We ran GGA-PBEsol on a (10-12)-oriented Ti₃C surface (space group P-3m1) and found that its work function is 4.01 eV.
We ran r²SCAN on a (0001)-oriented Sc₂Y₂CsGeS₄ surface (space group R-3m) and found that its work function is 2.00 eV.
When a (01-12)-oriented Al₇Ag₂Y₃ surface (space group R-3m) is calculated with r²SCAN, the work function is 3.82 eV.
When a (1 0 0)-oriented Be₄CuPt surface (space group F-43m) is calculated with r²SCAN, the work function is 4.79 eV.
When a (0 0 1)-oriented Hf₆RbSi₆Sb₄Te₂ surface (space group I4/mmm) is calculated with r2SCAN+rVV10, the work function is 2.19 eV.
We ran r²SCAN on a (0 0 1)-oriented TiLaN₂ surface (space group Pmmn) and found that its work function is 2.17 eV.
When the (210) surface of La3SnN (space group Pm-3m) is calculated with r²SCAN, the work function is 2.62 eV.
When the (107) surface of NiPd2Pt2 (space group I4/mmm) is calculated with r²SCAN, the work function is 5.09 eV.
When a (11-22)-oriented WKO₃ surface (space group P6₃/mmc) is calculated with r2SCAN+rVV10, the work function is 3.63 eV.
We ran r²SCAN on a (0001)-oriented Al₇CdZr₂Ba₂ surface (space group P-3m1) and found that its work function is 2.38 eV.
We ran r²SCAN on the (130) surface of Ba2Ag2O5 (space group Pbam) and found that its work function is 4.32 eV.
When a (1 1 0)-oriented CdPtMg surface (space group F-43m) is calculated with r²SCAN, the work function is 4.01 eV.